DFT (PBE) predicts that a two-dimensional structure of GeS (-0.5% in-plane biaxial strain) has an electron affinity of 3.35 eV. DFT (PBEsol) gives a two-dimensional structure of InCr3O4Cl4 (-1.5% in-plane biaxial strain) (remark: doubtful) an electron affinity of 4.37 eV. HSEsol predicts that a two-dimensional structure of InS (indium sulfide) (at the lattice parameters of InSe) has an electron affinity of 4.64 eV. DFT (PBEsol) predicts that a two-dimensional structure of Sb2Se3 (+4% in-plane biaxial strain) has an electron affinity of 4.77 eV.